Simulation summary

F substituting for one Ta atom at a depth of 4.2 Å in Si-terminated TaSi₂(10-12), off-site relaxation of F / RPBE on rescaled rev-vdW-DF2 geometries (remark: the same calculation in rev-vdW-DF2 missed its lab check on pure metals) / ΔE for host + HF(g) → host with F replacing one Ta + ½ H₂(g) + Ta(s) 4.60 eV
CH3C(CH3)CH3 adsorbed on Al-terminated RuAl(100) / RPBE//rev-vdW-DF2 (remark: the same calculation in rev-vdW-DF2 missed its lab check) / formation energy w.r.t. CH₄(g) + H₂(g) 3.08 eV
diamond (C), Hᵢ-B_C pair, charge 0, C1 but nearly Cs symmetry, local vibrational mode: the highest of 3, an asymmetric C-H-B stretch / r2SCAN meta-GGA / wave number within the harmonic approximation 2799 cm-1 / harmonic vibrational frequency of the deuterated defect (H → D) 2044 cm-1 / harmonic vibrational frequency with the defect's ¹¹B replaced by ¹⁰B 2804 cm-1
isolated neutral S–Re diatomic system, lowest electronic state found, classical scattering, repulsive part of the potential, vs. center-of-mass energy / scalar-relativistic MP2 (remark: not checked against measurements) / transport cross section at 100 eV 3.98 Å² / transport cross section at 300 eV 2.52 Å² / transport cross section at 1000 eV 1.34 Å² / transport cross section at 3000 eV 0.690 Å²